DFT results

B₃As₂Sb [No. 44], -1.2% biaxial strain in the (010) plane by r²SCANh => computed min. direct gap 1.929 eV
ZrTiC2 [Pmmn] by AM05 => D(E) averaged from about 0.2 eV below to about 0.2 eV above EF 0.152 states/eV per atom
Fe₂Co [No. 139], at 16 GPa by MEAM (force field) => atomic volume 11 Å^3/atom
Sr₂ScTaO₆ [No. 123], on the lattice of Ba2ScTaO6 by r2SCAN meta-GGA => computed min. direct gap 3.524 eV